Task: estimate the DFT (PBEsol) result for randomly placed Ge atoms on Rh sites in Rh (Fm-3m) (5.8 per 100 lattice sites).
Answer: atomic RMSD from ideal lattice sites 0.03 angstrom and largest principal strain against the equal-volume perfect lattice in any cell, good to 2 points 0.2 %

Q: What does DFT (PBEsol) give for randomly distributed substitutional Ar on Ru sites in Ru (P6_3/mmc) (defect-to-lattice-site ratio 3.1:100)?
A: The atomic RMSD from ideal lattice sites is 0.09 angstrom and the largest principal strain against the equal-volume perfect lattice in any cell, good to 2 points is 0.2 %.

Q: What does DFT (PBEsol) give for randomly distributed substitutional F on Co sites in CoSi2 (Fm-3m) (defect-to-lattice-site ratio 2.9:100, corresponding to 9% of the cobalt positions) (remark: many defects may have changed form on relaxing; not fully relaxed)?
A: The atomic RMSD from ideal lattice sites is 0.21 angstrom and the largest principal strain against the equal-volume perfect lattice in any cell, good to 2 points is 0.3 %.

Task: estimate the DFT (PBEsol) result for randomly placed Al atoms on Si sites in NiSi2 (Fm-3m) (5.8 per 100 lattice sites, or 9% of the Si sites).
Answer: atomic RMSD from ideal lattice sites 0.04 angstrom and largest principal strain against the equal-volume perfect lattice in any cell, good to 2 points 0.4 %

Task: estimate the DFT (PBEsol) result for randomly distributed substitutional Mg on Ti sites in TiSi2 (Fddd) (defect-to-lattice-site ratio 2.9:100, corresponding to 9% of the titanium positions).
Answer: atomic RMSD from ideal lattice sites 0.05 angstrom and largest principal strain against the equal-volume perfect lattice in any cell, good to 2 points 0.3 %

Task: estimate the DFT (PBEsol) result for randomly distributed substitutional Ti on Ta sites in Ta (Im-3m) (defect-to-lattice-site ratio 25.0:100).
Answer: atomic RMSD from ideal lattice sites 0.03 angstrom and largest principal strain against the equal-volume perfect lattice in any cell, good to 2 points 0.4 %

Q: What does DFT (PBEsol) give for randomly distributed substitutional Si on Al sites in Al3Sc (Pm-3m) (defect-to-lattice-site ratio 5.8:100, corresponding to 8% of the aluminum positions)?
A: The atomic RMSD from ideal lattice sites is 0.04 angstrom and the largest principal strain against the equal-volume perfect lattice in any cell, good to 2 points is 0.2 %.

Task: estimate the DFT (PBEsol) result for randomly distributed substitutional Ru on Al sites in Ru2Al3 (I4/mmm) (10% of Al sites or 6.0 defects per 100 total sites, initial magnetic moments parallel).
Answer: atomic RMSD from ideal lattice sites 0.09 angstrom and largest principal strain against the equal-volume perfect lattice in any cell, good to 2 points 2.1 %

Task: estimate the DFT (PBEsol) result for randomly distributed substitutional Si on Fe sites in FeSi2 (P4/mmm) (19% of Fe sites or 6.2 defects per 100 total sites, initial magnetic moments parallel) (remark: a cell changed shape, which a film might not allow).
Answer: atomic RMSD from ideal lattice sites 0.25 angstrom and largest principal strain against the equal-volume perfect lattice in any cell, good to 2 points 3.4 %

Q: What does DFT (PBEsol) give for randomly distributed substitutional Pd on W sites in W (Im-3m) (defect-to-lattice-site ratio 3.0:100)?
A: The atomic RMSD from ideal lattice sites is 0.02 angstrom and the largest principal strain against the equal-volume perfect lattice in any cell, good to 2 points is 0.1 %.